r²SCAN ΔSCF on r²SCAN+rVV10 geometries run on hydroxylated α-Al2O3(0001) slab carrying 15.3 bridging OH groups per square nanometer of surface, surface Al atom (bonded to 5 O; 1.4 Å below the adsorbate-free surface's top heavy atom) beside intact adsorbed SnF4, surface concentration Γ = 0.73 nm⁻² (remark: its lab check passed, but had no case like this; at best metastable, as a reacted form is lower; a bond of the surface opens) finished: ΔE_B(Al 2p3/2) relative to the substrate line = 0.45 eV, Al 2p3/2 XPS shift due to initial-state effects, measured from the substrate's own peak = 0.24 eV, core-hole screening contribution to the Al 2p3/2 BE shift relative to the substrate signal = 0.21 eV